Simulation summary

According to harmonic transition-state theory on rev-vdW-DF2, CHC(C)OH* dissociation to CHC(C)O* + H* at the (211) surface of iridium (remark: this method missed its lab check on barriers) has a log10 of the forward rate constant in s⁻¹ (200 °C) of 6.7, a log10 of the forward rate constant in s⁻¹ (300 °C) of 7.8, a log10 of the forward rate constant in s⁻¹ (400 °C) of 8.6 and a log10 of the backward rate constant in s⁻¹ (300 °C, per site at unit coverages) of 5.9.
According to CCSD(T)//ωB97X-D3(BJ), the gas-phase dissociative electron attachment e⁻ + BrO2 → BrO + O⁻ (remark: not checked against measurements) has a thermochemical threshold energy at 0 K of 0.70 eV.
According to PBEsol on r²SCAN geometries, the Na interstitial at the (11-20) prismatic stacking fault in AlN (space group P63mc) (R = 1/2[1-101], q = +1) (remark: not checked against measurements) has a segregation energy (on the lowest site in the fault, negative if bound) of -3.102 eV.
According to HSE06 on r²SCAN geometries, an In atom (bonded to 5 O; 3.31 Å from the defect) at interstitial H (charge +1; as a hydroxyl; nearest metals In at 2.6 Å, In at 2.8 Å, In at 2.9 Å, In at 3.2 Å and In at 3.3 Å) in non-crystalline In2O3 (remark: such values missed their lab check, which had only other elements; a learned potential made the glass) has a quadrupole coupling C_Q of ¹¹⁵In of 264 MHz.
According to r²SCAN+rVV10, Gd-doped layered hexagonal AlN (16.7% of cation sites, layers held flat) (pinned to the wurtzite polymorph's (0001) surface mesh, biaxial in-plane strain of -1%, cation disorder from a single Al40Gd8N48 SQS) has a mean Bader charge of Al of 2.50 e, a mean Bader charge of Gd of 1.86 e and a mean Bader charge of N of -2.40 e.
At the DFT-HSE06 level, a silicon-on-hafnium antisite defect in zircon-type HfSiO4 (lowest-energy structure taken separately for each charge) (remark: not checked against measurements) shows a change in formation energy at a hydrostatic volume change of +1.5% (charge 0) of 158 meV, a change in formation energy at -2% biaxial strain in the (001) plane (charge 0) of -933 meV, a change in formation energy at +2% biaxial strain in the (001) plane (charge 0) of 515 meV, a change in formation energy at -1% strain under uniaxial stress along [100] in the most favourable orientation (charge 0) of -198 meV and a change in formation energy at +1% strain under uniaxial stress along [100] in the most favourable orientation (charge 0) of 95 meV.
According to a collision-limit estimate on PBE0-D3(BJ), the gas-phase reaction ScFCl2 → ScCl2 + F (remark: not checked against measurements) has a log10 of an upper bound on the high-pressure rate constant in s⁻¹ (200 °C) of -53.3, a log10 of an upper bound on the high-pressure rate constant in s⁻¹ (300 °C) of -41.1 and a log10 of an upper bound on the high-pressure rate constant in s⁻¹ (400 °C) of -32.5.
According to r²SCAN+rVV10, an isolated Ru adatom on Mo(110) with 25% Mn in the top layer (remark: this method missed its lab check on metal adatoms; the added element's arrangement is assumed) has an adsorption energy from the free atom (negative if bound) of -6.086 eV.